First-principles data

formula, case, method, remark, log10 of the uptake rate on W(110) over that on Si3N4 (250 °C), log10 of the uptake rate on W(110) over that on Si3N4 (400 °C)
bare W(110) versus amorphous Si3N4 with 4.3 NH2 and 4.3 NH per nm², "initial uptake of MoCl5 after the inhibitor (dimethylamino)dimethyl(octyl)silane (100 Pa; a layer with a one-molecule gap in each cell wherever it stays), precursor at 10 Pa", transition-state theory on r²SCAN+rVV10 (no better than guessing on published processes), "this method missed its lab check on sticking probabilities; first steps on ideal surfaces, not a film's selectivity; one patch of a glass that a learned potential made; the slab has a lower form; this approach missed its lab check on selectivity; uptake on Si3N4 may be too high; uptake on W(110) may be too high", 0.0, 0.1